Calculated properties

PBEsol on r2SCAN+rVV10 geometries gives a short-circuited Nb(111)/wurtzite AlN(0001)/Nb(111) capacitor (monodomain ferroelectric 8 cation layers thick, bcc Nb strained to be commensurate with it, sharp interfaces) (remark: the same calculation in r2SCAN+rVV10 missed its lab check; an electrode reconstructed; includes any change in the interface's bonding) an electron barrier change ΔΦ_n upon polarization switching (away from the electrode minus toward it) of -0.19 eV.
r2SCAN meta-GGA gives an In atom (neighbours O at 2.08, 2.16, 2.21, 2.25, 2.25 and 2.35 Å; nearest metal Ga at 3.09 Å; 4.0 Å from the defect) at an O vacancy with one H 2.1 Å away (charge 0; as H on metal; the missing O was bonded to 2 In and 1 Zn; the metals nearest to the vacant site are In at 2.1 Å, In at 2.1 Å, Zn at 2.4 Å, Zn at 3.6 Å and Zn at 3.6 Å) in amorphous InGaZnO4 of low density (5.53 g/cm³) (remark: a learned potential made the glass; the structure isn't a minimum in HSE06; it may ionize in a larger cell; this form is never the stable one in HSE06) an integrated s spin density within the atom's PAW sphere of 0.002 electrons, a p component of the local spin magnetization in the PAW sphere of -0.001 electrons and a spin-up minus spin-down d occupation in the atom's PAW sphere of 0.000 electrons.
r2SCAN meta-GGA predicts that Mn at the Ir(111)/TaN(0001) coincidence interface with N-terminated WC-type TaN (areal solute density 1/1.02 nm⁻², commensurate 16:13 surface cells, θ = 13.9°, ε(TaN) = 2.7%, 2.7%) (remark: not checked against measurements; an idealized interface, with no sites tried inside the TaN; the fracture surfaces are metastable) has an E_seg,FS (solute, bulk Ir substitutional site to TaN fracture surface, negative if bound) of -0.49 eV.
harmonic transition-state theory on r2SCAN+rVV10//rev-vdW-DF2 gives the dissociation of adsorbed O₂ into 2 O adatoms on Ru(0001) with CO preadsorbed at 9.8 nm⁻² (slab cell with a surface area of 1.02 nm²) (remark: the same calculation in rev-vdW-DF2 missed its lab check on clean surfaces' barriers; any barrier to entering the layer is left out) a log10 γ (reaction probability per gas-phase collision with the surface, no blocking by the layer, 300 °C) of 0.0.
optB88-vdW//rev-vdW-DF2 predicts that atomic C on CO-precovered (6.6 nm⁻²) Al/Co-terminated CoAl(110) (slab cell with a surface area of 0.91 nm²) (remark: the same calculation in rev-vdW-DF2 missed its lab check on clean surfaces; the layer rearranges into a higher form than its reference, and a lower one may exist) has a ΔE_f [CH₄(g)/H₂(g) reference] of 2.06 eV and an adsorption energy difference from the bare surface (positive if weaker) of 0.54 eV.
r2SCAN meta-GGA predicts that an Al atom replacing W at the coincident-lattice interface between tetragonal WSi₂(110) and the Si-terminated (111) face of 3C-SiC (solute replacing W, d = 1.3 Å from the interface plane, solute density 1/0.71 nm⁻², coincidence cell 4:9, twist 0.2°, ε(SiC) = -1.7%, -2.5%) (remark: not checked against measurements; an idealized interface, with no sites tried inside the SiC) has a ΔE_seg from a substitutional site in bulk WSi₂ (negative = attractive) of -2.01 eV.
PBEsol on r2SCAN geometries predicts that La_W in a-W₂C (sample mean, one value per site) (remark: not checked against measurements; a learned potential made the glass; some hops end in hardly any well; some hops differ from the host atom's; only 1 site gave a value; sites were chosen for an easy hop of the host's atom) has a ΔQ relative to W self-diffusion (ΔE_m − E_b, vacancy mechanism, E_b > 0 for attraction) of -1.97 eV.
rev-vdW-DF2 predicts that CH₃CHCH₃ adsorbed on the Si/Ti-terminated Ti₅Si₃(0001) surface (remark: this method missed its lab check; the program warned about an electronic state) has a ΔE_f [CH₄(g)/H₂(g) reference] of 0.42 eV.
r2SCAN with HSE06 band edges predicts that a chromium atom occupying an yttrium lattice site in Y₃Al₅O₁₂ garnet (remark: this method missed its lab check on levels) has a ZPL for capture of a valence-band hole (initial charge state -1) of 4.26 eV, a lattice reorganization energy λ (h⁺ capture, initial q = -1) of 1.46 eV, an average phonon energy ⟨ħω⟩ for hole trapping at a defect of charge -1 of 48 meV, a lower bound on the Huang–Rhys factor S for hole capture in charge state -1 of 30.3, a classical NMP hole-capture barrier (initial charge state -1) of 1.35 eV and a FWHM at 300 K of the luminescence from hole capture by a centre of charge -1 of 0.73 eV.
r2SCAN+rVV10//rev-vdW-DF2 gives an adlayer of hfac on Al/Cu-terminated θ-CuAl2(101) (1.88 nm² cell, hfac: hexafluoroacetylacetonate) (remark: not checked against measurements) an adsorbate formation energy, averaged over the adlayer at 1.1/nm², with respect to H₂O(g), CH₄(g), HF(g) and H₂(g) of 8.09 eV and an adsorbate formation energy, averaged over the adlayer at 1.6/nm², with respect to H₂O(g), CH₄(g), HF(g) and H₂(g) of 8.24 eV.
r2SCAN ΔSCF on r2SCAN+rVV10 geometries gives an O atom (in C2H6ClO3Si; bonded to O and C; accepting an H bond from O) of the adsorbed product of the step O-SiMe2Cl* + O3 → O-SiMeCl(OOOMe)* (earlier: SiMe2Cl2 binds at O-H and loses Cl as HCl) on hydroxylated α-cristobalite SiO₂(101) (single silanols, 4.9 OH/nm²) (θ = 0.61 nm⁻²) (remark: not checked against measurements; the product may have lower forms; less sure, as electrons probably drifted into a level that the hole pulls down) an O 1s BE shift (reference: O attached to O in O₃ vapor) of -1.74 eV and a screening contribution to the O 1s binding energy shift vs. O bonded to O in gaseous O₃ of -1.50 eV.
binary-encounter-Bethe (BEB) theory on G0W0 levels//ωB97X-D3(BJ) predicts that gaseous TeH(NEt2) (name: (diethylamido)hydridotellurium) (remark: not checked against measurements) has an energy of the electron-impact ionisation cross-section maximum of 66 eV.